First-principles data

* AuGaSeTe [P4/mmm]: optB86b-vdW (remark: doubtful) electronic density of states near the Fermi level (within about 0.2 eV) 0.641 states/eV per atom
* TaVCN [P3m1]: PBEsol atomic volume 9.9 Å3/atom
* LuSH [P4/nmm]: r2SCAN+rVV10 stiffness matrix element C13 62.33 GPa, stiffness matrix element C33 141.9 GPa, stiffness matrix element C44 65.82 GPa, Poisson's ratio (Hill) 0.229, longitudinal sound velocity v$_l$ (polycrystalline) 4.861 km/s, transverse sound velocity v$_t$ of the polycrystalline aggregate 2.881 km/s
* tantalum(IV) sulfide (TaS$_2$) [R$\bar{3}$m]: vdW-DF-C09 electronic density of states near the Fermi level (within about 0.2 eV) 0.485 states/eV per atom